Cs2LiInCl6 [R-3m] (+0.8% biaxial strain in the (0001) plane) was studied in HSE06@PBE, where its calculated minimum direct band gap equals 4.725 eV.